First-principles data

According to DFT-r2SCAN, La2ZrS5 (Pbam) has a shear modulus μ of 37 GPa and a tensile modulus of 96 GPa.

At the PBE0 level, SrMgHf$_{2}$O$_{6}$ (R3, rhombohedral) shows a volume of 12.7 Å³ per atom.